Calculated properties

An O atom (neighbours Ga at 1.82 Å (which has 5 O), Ga at 1.85 Å (4 O), In at 2.30 Å (6 O), In at 2.62 Å (6 O)) in amorphous InGaZnO4 generated with a cooling rate of 270 K/ps (undefected host, quenched structure no. 2, broadening width 1 eV, energies corrected to reproduce the experimental peak in ZnO) was studied in r2SCAN with a full core hole (remark: not checked against measurements; a learned potential made the glass), where its peak absorption cross section at the oxygen K edge (1st peak out of 2) equals 0.95 Mb and its absolute height of the 2nd of 2 peaks in the oxygen K-edge absorption spectrum equals 1.04 Mb. NH3 on amorphous Si2N2O with 1.7 NH2/nm², 3.4 OH/nm² and 3.4 NH/nm² (intact molecule, surface coverage 0.85 nm^-2) was studied in r2SCAN+rVV10 (remark: one small patch, and a learned potential made the glass; the surface is metastable, as it has a lower form), where its d_min(H···N) for O-H···N hydrogen bonds donated by the surface equals 1.52 angstrom and its largest Δd(N-H) on adsorption equals 0.006 angstrom. An O atom (bonded to 1 In and 2 Zn; 2.92 Å from the defect) at an O vacancy holding one H (charge -1; as H on metal; the missing O was bonded to 1 Ga and 3 Zn; nearest metals Zn at 1.7 Å, Zn at 1.8 Å, Zn at 2.3 Å, Ga at 2.8 Å and In at 3.5 Å) in amorphous In-Ga-Zn oxide (In:Ga:Zn = 1:2:1) was studied in r2SCAN (remark: not checked against measurements; a learned potential made the glass; metals trap two of the electrons, and in HSE06 such forms are almost never as stable as charge +1; without the cell's charged background, about 0.2 eV higher per unit of positive charge; with the core hole its sign may differ), where its initial-state ΔBE(O 1s) vs. the O mean in the defect-free film equals -0.37 eV and its change in the atom's initial-state O 1s binding energy on introducing the defect equals 0.36 eV. Within r2SCAN + defect scattering theory, off-center substitutional Zr at the Cu site in CuAl2 (space group I4/mcm) (remark: not checked against measurements; a host atom left its site as it relaxed; may depend on the cell's size) is found to have an average residual resistivity per at.% over crystal directions, dilute limit of 16.2 μΩ cm per at.%, a dilute-limit defect resistivity per at.% for current along a of 16.6 μΩ cm per at.% and a c-axis residual resistivity per atomic percent in the dilute limit of 15.4 μΩ cm per at.%. C at the Σ5 (001) twist grain boundary in bcc Mo (interstitial, 1.01 solute atoms per nm²) was studied in r2SCAN, where its shortest C–Mo interatomic distance equals 2.12 angstrom, its Bader-analysis charge state of the carbon solute (negative = electrons gained) equals -1.51 e and its Δδn (normal expansion, relative to clean GB) equals 0.05 angstrom. The reaction Ru(EtCp)2 → C14H17Ru* + H* (by C-H scission; Ru(EtCp)2 = bis(ethylcyclopentadienyl)ruthenium) at a full inhibitor layer of 3-hexyne (bound by hexyne → C6H9* + ½ H2; 3.4 per nm²) on clean cobalt (0001) surface (1.47 nm² supercell) was studied in r2SCAN+rVV10 (remark: an unconfirmed saddle), where its reacting C–H bond distance at the saddle point equals 1.73 angstrom, its reacting H–Co bond distance at the saddle point equals 1.57 angstrom and its reacting C–Co bond distance at the saddle point equals 2.16 angstrom. Ru diffusing by the vacancy mechanism in ZrN (space group Fm-3m) (substitutional on the Zr site, paired with V_Zr) was studied in PBEsol on r2SCAN geometries (remark: not checked against measurements; a lower path may be missing; activation energies built on it missed their lab check), where its migration barrier in all three dimensions equals 2.99 eV and its highest transition-state energy among the impurity hops, referenced to the ground-state impurity–vacancy complex equals 2.99 eV. interstitial N at the coincidence interface of tetragonal MoSi2(110) with bcc Ta(110) (area per solute 1.06 nm², surface cell ratio 3:7, relative rotation 24.7°, residual Ta strain 1.4% / -3.1%) was studied in r2SCAN (remark: not checked against measurements; an idealized interface, with no sites tried inside the Ta; the conductor would break within itself first), where its free-surface segregation energy from an interstitial site in bulk MoSi2 (negative if bound) (solute on the Ta fracture surface) equals -6.44 eV. Within rev-vdW-DF2, Cl adatom on Ru(0001) (remark: this method missed its lab check on binding energies) is found to have a G_ads (harmonic), 10 Pa, 200 °C of -3.01 eV, a G_ads (harmonic), 10 Pa, 300 °C of -2.80 eV and a G_ads (harmonic), 10 Pa, 400 °C of -2.59 eV. Reacted SiH2I2 (split into H2ISi (on Si) and I (on Si)) on pristine p(2×2)-reconstructed Si(100) with buckled dimers (adsorption density 0.85 nm⁻²) was studied in r2SCAN on r2SCAN+rVV10 geometries (remark: other products may be lower), where its vacuum level (VL) shift due to the adsorbate, referenced to the adsorbate-free surface equals -0.41 eV. The reaction W(CO)6 → W(CO)5* + CO (neutral ligand's displacement) on α-cristobalite SiO2(101) with 4.9 single silanols per nm² (1.63 nm² cell) was studied in transition-state theory on r2SCAN+rVV10 (remark: not checked against measurements), where its log rate (base 10, s⁻¹ per free site) with the gas at 1 Torr as the initial state, at 100 °C equals -13.0, its log rate (base 10, s⁻¹ per free site) with the gas at 1 Torr as the initial state, at 200 °C equals -10.1, its log rate (base 10, s⁻¹ per free site) with the gas at 1 Torr as the initial state, at 300 °C equals -8.1, its log rate (base 10, s⁻¹ per free site) with the gas at 1 Torr as the initial state, at 400 °C equals -6.7, its log₁₀ of the first-order rate constant for reaction from the adsorbed state, in s⁻¹, at 100 °C equals -7.6 and its log₁₀ of the first-order rate constant for reaction from the adsorbed state, in s⁻¹, at 200 °C equals -3.2. Within PBEsol on r2SCAN geometries, Ag on Ta's site in amorphous Ta50Si20N30 (mean over sites) (remark: not checked against measurements; a learned potential made the glass; some hops differ from the host atom's; sites were chosen for an easy hop of the host's atom) is found to have a defect-pair binding energy with a neighbouring V_Ta (positive: attractive, negative: repulsive) of 0.46 eV.